At the r²SCAN shifted to the HSE06 gap level, Ra₃Bi₂O₆ (No. 139) shows a calculated absorption onset relative to the band gap of 0.58 eV, a direct optical absorption onset E_onset at 10 μm⁻¹ of 2.92 eV, a coefficient of direct absorption for 589 nm light of 4.1 per μm and an ideal solar conversion efficiency of a 0.5 micron thick PV cell without phonon-assisted absorption of 15.8 %.